{"formula": "trirutile Cr2WO6", "case": "temperature: 300", "xc": "HSE06", "4ph share of the total scattering rate of heat-carrying phonons at 300 K (HSE06 phonon BTE) [%]": 2.9, "Λ at κ_cum/κL = 0.5 (HSE06 phonon BTE, 300 K) [nm]": 165.1}
{"formula": "Y4Ge3", "sg": "I-43d", "xc": "PBEsol", "net magnetization [μB per atom]": 0.0}
{"formula": "AgAlGeSe4", "sg": "I-4", "xc": "r²SCAN's bands fitted to HSE06's (with spin-orbit coupling)", "energy gap Eg of the band structure used, at the HSE06+SOC level [eV]": 2.37}
{"formula": "Lu2TeO6 (lutetium tellurate)", "sg": "P42/mnm", "xc": "Boltzmann equation in r²SCAN", "coherence fraction κC/(κP + κC) at 300 K from r2SCAN BTE calculations [%]": 2.23, "average phonon linewidth-to-frequency ratio at 300 K from the Boltzmann transport equation with r2SCAN [%]": 1.31, "mean κ_lat at T = 300 K obtained by solving the phonon Boltzmann equation with r2SCAN force constants [W m-1 K-1]": 14.07}